Computed values

Compound & System & Functional & Remark & Result \\
\hline
hydroxylated anatase TiO$_{2}$(001) surface (4.7 terminal OH/nm²) & surface Ti atom (bonded to 6 O; 1.4 Å below the adsorbate-free surface's top heavy atom) beside the adsorbed product of the step O-Ti(OEt)3* + H2O → O-Ti(OH)(OEt)2* + EtOH (earlier: Ti(OEt)4 monomer binds at O-H and loses OEt as EtOH), coverage 0.78 per nm² & PBEsol ΔSCF on r²SCAN+rVV10 geometries & its lab check passed, but had no case like this; the real surface's full reconstruction is left out; its calibration, in a metal, may not carry over; the product may have lower forms; less sure for a transition metal in a compound & Ti 2p3/2 binding energy (referenced to the vacuum level of the adsorbate-free surface, calibrated to one measured line) 462.68 eV \\
bare (100) face of TiN & surface Ti atom (bonded to 5 N, and to Cl of the adsorbate; 0.1 Å below the adsorbate-free surface's top heavy atom; one of 3 alike) beside intact adsorbed SiMeCl3, coverage 0.86 per nm² & RPBE ΔSCF on r²SCAN+rVV10 geometries & its lab check passed, but had no case like this; its calibration, in a metal, may not carry over; at best metastable, as a reacted form is lower & E$_{B}$(Ti 2p3/2) (E$_{F}$ = 0, calibrated to one experimental line) 454.79 eV \\
clean C54-TiSi$_{2}$(001) & surface Ti atom (bonded to 8 Si, and to O and C of the adsorbate; 0.1 Å above the adsorbate-free surface's top heavy atom) beside reacted Co(CO)3(NO) (split into C3CoO3 (on Si and Ti), N (on Si and Ti) and O (on Si and Ti)), coverage 0.64 per nm² & PBEsol ΔSCF on r²SCAN+rVV10 geometries & its lab check passed, but had no case like this; the thin slab distorts; the surface is metastable, as it has a lower form; its calibration, in a metal, may not carry over; other products may be lower & E$_{B}$(Ti 2p3/2) (E$_{F}$ = 0, calibrated to one experimental line) 454.00 eV \\